Sc2Au6In (space group C2/m) by r2SCAN -> colour parameter L* 78, CIELAB red-green coordinate a* -1, CIE b* 2, CIELAB chroma C* 2
C7H8MnN4O3 (space group P-1) by r2SCAN+rVV10 -> in-plane mh* 5.6 m_e, valence-band density-of-states effective mass 6.6 m_e, 300 K effective density of valence-band states NV 4.3e+20 per cm³, ΔE to next VB (same spin) 0.39 eV, splitting between the highest spin-up and highest spin-down valence states 0.01 eV
WPt9Ga2 (space group P4/mmm, tetragonal) by r2SCAN -> Bader partial charge averaged over W sites 1.45 e, Bader partial charge averaged over Pt sites -0.37 e, Bader partial charge averaged over Ga sites 0.95 e
C5H3CdN5O2 (space group P21/c) by r2SCAN+rVV10 shifted to the HSE06 gap -> n at 589 nm along the indicatrix axis 12° from the crystallographic c axis 1.67, index of refraction at 21° to the a-axis for a wavelength of 589 nm 1.95, refractive index along the b axis at 589 nm 1.98
Y2NiAuGa4 (space group Amm2, orthorhombic) by r2SCAN -> stiffness matrix element C11 164 GPa, stiffness matrix element C12 94.6 GPa, stiffness matrix element C13 42.9 GPa, stiffness matrix element C22 186 GPa, stiffness matrix element C23 62.6 GPa, stiffness matrix element C33 192 GPa
TiNbCu4 (space group Immm, orthorhombic) by r2SCAN -> real part of the dielectric function at 633 nm -5.0, ε2 at 633 nm 43
Y3AlGe3 (space group Cmcm) by r2SCAN -> cell volume per atom 21.7 Å³/atom
BaAg6Ge2 (space group P4/mmm, tetragonal) by r2SCAN -> C_abs/V of a small sphere in water (400–700 nm) 21 μm²/μm³, C_abs/V of a small sphere in water (700–1350 nm) 6.8 μm²/μm³
Fr2LiAlAs2 (space group Ibam, orthorhombic) by r2SCAN+rVV10 shifted to the HSE06 gap -> refractive index along the a axis at 589 nm 3.20, refractive index along the b axis at 589 nm 3.04, refractive index at 589 nm for light polarized along c 3.29
Ra2Al2O5 (space group Ima2, orthorhombic) by r2SCAN -> EFG Vzz (Ra) 43.2 ×10²¹ V/m², electric field gradient asymmetry η at the radium nucleus 0.17
Mn2IrPt9 (space group P4/mmm, tetragonal) by r2SCAN -> average volume of manganese atoms by Bader partitioning 9.6 Å³, average volume of iridium atoms by Bader partitioning 15.0 Å³, average volume of platinum atoms by Bader partitioning 16.2 Å³
Ti5NbIn6 (space group Immm, orthorhombic) by r2SCAN -> electronic DOS at the Fermi energy 0.53 per eV per atom
LaPdCu2 (space group Cmcm, orthorhombic) by r2SCAN -> 5d orbital population per La atom (occupied states) 2.3, lanthanum 5d band centre (filled states only, Fermi level at zero) -2.63 eV, 4f orbital population per La atom (occupied states) 0.2, lanthanum 4f band centre (filled states only, Fermi level at zero) -2.30 eV, 4d orbital population per Pd atom (occupied states) 9.3, palladium 4d band centre (filled states only, Fermi level at zero) -3.19 eV
AgInMoO5 (space group C2/c) by r2SCAN -> dNN(Mo–O) 1.77 Å, dNN(In–O) 2.01 Å, dNN(Ag–O) 2.22 Å
LaNiRhIn (space group Pmma, orthorhombic) by r2SCAN -> Drude plasma energy ħΩ_p 4.35 eV, RMS Fermi velocity 4.65 ×10⁵ m/s, ρ·λ 12.8 ×10⁻¹⁶ Ω m², minimum plasma energy ħω_p 4.06 eV, maximum Drude plasma frequency 4.52 eV, ρ0λ along the best axis 12.0 ×10⁻¹⁶ Ω m²
BaPt2In (space group R-3m) by r2SCAN -> K0 64 GPa